Simulation summary

α-cristobalite SiO2(101) with an F coverage of 4.9 nm⁻², ligand transfer F* + GaCl3 → Cl* + GaFCl2, which hands Cl to a top Si atom (originally bonded to 3 O and 1 F), surface unit cell of 1.63 nm² / r²SCAN+rVV10 (remark: not checked against measurements) / adsorption energy before reaction (negative if bound): -0.52 eV / energy change of reaction, separated reactants to products after desorption: 0.89 eV / ΔE_rxn (separated reactants → adsorbed products, before desorption): 0.22 eV / desorption energy of the product molecule: 0.66 eV
H-terminated Si(100)-(2×1) with one H per dimer atom, reaction Si-H* + InCl3 → Si-InCl2* + HCl (ligand exchange on a hydrogen-ended surface), 1.18 nm² surface cell / HSE06-D3(BJ)//r²SCAN+rVV10 (remark: not checked against measurements) / reactant adsorption energy (negative if bound): -0.90 eV